Crystal  Symmetry  Method  Average As-site bond length (12 nearest neighbors) [Å]
WAs2  C2/m  DFT (r2SCAN)  2.916